BiRuSe (P2_1/c), Se vacancy; HSE06; transition level above valence band (+1/0) 0.37 eV; transition level below conduction band (+1/0) 0.57 eV; transition level above valence band (0/-1) 0.38 eV; transition level below conduction band (0/-1) 0.57 eV
Sr3NiIr2O9 (P-3m1), 193Ir Mössbauer effect; r²SCAN; quadrupole splitting (Ir) -0.30 mm/s; field gradient Vzz (Ir) -1.97 ×10²¹ V/m²; field gradient's asymmetry (Ir) 0.00
wurtzite aluminium nitride, N interstitial; r²SCAN with HSE06 band edges; transition level above valence band (+3/+2) 0.11 eV
CdBeTe2 (Pmn2_1); HSE06+SOC; undoped Seebeck coefficient with scattering by density of states (900 K) -343 μV/K